Simulation summary

β-gallium sesquioxide [C2/m, monoclinic], S_{O}-Fe_{Ga} complex, charge +2, spin 5/2, on the O site with 3 Ga at a mean 1.91 Å and the Ga site with 6 O at a mean 2.00 Å, about C1 symmetry, nucleus: Ga with 4 O at 1.84 to 1.86 Å, 3.37 Å from the atom with the most spin | hybrid DFT (HSE06) (remark: the isotropic part lacks core polarization) | ⁶⁹Ga isotropic hyperfine coupling: 6.86 MHz | axial hyperfine coupling constant b of ⁶⁹Ga (with A∥ = a + 2b): 0.86 MHz
zinc-blende gallium monophosphide [F-43m, cubic], H_{i}-V_{P} complex, charge +1, spin 1/2, about Cs symmetry, nucleus: Ga with 3 P at 2.31 to 2.32 Å, 4.03 Å from the atom with the most spin, mean of 2 alike | hybrid DFT (HSE06) (remark: this charge is never the stable one; the isotropic part lacks core polarization) | ⁶⁹Ga isotropic hyperfine coupling: 52.1 MHz | axial hyperfine coupling constant b of ⁶⁹Ga (with A∥ = a + 2b): 15.0 MHz
alpha-gallium mononitride, Mn_{Ga}-Ge_{Ga} complex, charge 0, spin 5/2, about C1 symmetry, nucleus: Ga with 4 N at 1.91 to 1.96 Å, 3.18 Å from the atom with the most spin, the lower in isotropic coupling's size of 2 such | DD-PBE0 on HSE06 geometries (remark: the isotropic part lacks core polarization) | ⁶⁹Ga isotropic hyperfine coupling: 9.11 MHz | axial hyperfine coupling constant b of ⁶⁹Ga (with A∥ = a + 2b): 0.64 MHz
baddeleyite (zirconium(IV) oxide), Ga_{Zr}-F_{O} complex, charge -1, spin 1/2, on the O site with 3 Zr at a mean 2.09 Å, about C1 symmetry, nucleus: Ga with 3 O at 1.92 to 2.07 Å, part of the defect and with the most spin | PBEsol on HSE06 geometries (remark: this charge is never the stable one; the isotropic part lacks core polarization) | ⁶⁹Ga isotropic hyperfine coupling: 6497 MHz | axial hyperfine coupling constant b of ⁶⁹Ga (with A∥ = a + 2b): 32.4 MHz
zinc-blende GaAs [F-43m], Os on Ga's site, charge 0, spin 1/2, about C3v symmetry, nucleus: Ga with 4 As at 2.45 Å, 7.96 Å from the atom with the most spin, mean of 3 alike | DD-PBE0 on HSE06 geometries (remark: sensitive to the k-mesh; rough, as it's sensitive to the k-mesh; the isotropic part lacks core polarization) | ⁶⁹Ga isotropic hyperfine coupling: 37.4 MHz | axial hyperfine coupling constant b of ⁶⁹Ga (with A∥ = a + 2b): 1.02 MHz
4H-carborundum [P63mc, hexagonal], Sc_{Si}-Ga_{Si} complex, 4H polytype, charge -1, spin 1/2, on the hexagonal site of Si and the quasi-cubic site of Si, about Cs symmetry, nucleus: Ga with 4 C at 1.98 to 2.00 Å, part of the defect, 2.0 Å from the atom with the most spin | PBEsol on HSE06 geometries (remark: the isotropic part lacks core polarization) | ⁶⁹Ga isotropic hyperfine coupling: -56.4 MHz | axial hyperfine coupling constant b of ⁶⁹Ga (with A∥ = a + 2b): 3.85 MHz
InGaZnO4 (indium gallium zinc oxide) [P2/m, monoclinic], Mg_{Zn}-Li_{Zn} complex, Ga and Zn ordered in rows, charge 0, spin 1/2, about C1 symmetry, nucleus: Ga with 4 O at 1.84 to 1.88 Å, 2.65 Å from the atom with the most spin | hybrid DFT (HSE06) (remark: the isotropic part lacks core polarization) | ⁶⁹Ga isotropic hyperfine coupling: -32.3 MHz | axial hyperfine coupling constant b of ⁶⁹Ga (with A∥ = a + 2b): -0.32 MHz